Task: estimate the r²SCAN+rVV10 result for YPaS$_4$ [C2/m].
Answer: rms displacement u$_{rms}$ of S along [100] at T = 298 K 0.116 Å, root-mean-square displacement of sulfur atoms along b at 298 K 0.103 Å and √⟨u_c²⟩ of S at 298 K 0.113 Å